First-principles data

r2SCAN+U gives InFeBi2O6 [R3, #146] a Psp of 105 μC/cm², an upper limit of the energy barrier to polarisation reversal of 115 meV/atom, an upper bound on the polar well depth of 19.1 meV/atom, an upper bound on the theoretical polarization switching field of 46.1 MV/cm and a nonpolar reference energy per atom above the polar state of 19.1 meV/atom. r2SCAN+rVV10 and r2SCAN gives indium monosulfide (InS) [R3m, #160] a wavenumber ν̃ of the most intense IR line of 256 cm^-1, an IIR of the strongest band of 414 km/mol, a combined IR intensity of all vibrational modes of 521 km/mol and an ωLO,max of 316 cm^-1.